DFT results

We ran r2SCAN+rVV10 on a Br atom (bonded to 2 La of the surface; accepting 2 H bonds from O) of reacted HBr (split into Br (on La) and H (on O)) on hydroxylated hexagonal La2O3(0001), with 10.0 OH per nm² (coverage 0.83 per nm²) (remark: one of several forms of this termination; the surface is metastable, as it has a lower form; other products may be lower) and found that its minimum Br–La bond distance to the substrate is 3.33 angstrom, its Br-La bond length to surface (max) is 3.44 angstrom, its min. accepted H-bond length (H···A, donor O) is 2.44 angstrom and its vertical distance above the highest heavy atom of the adsorbate-free surface is 1.0 angstrom.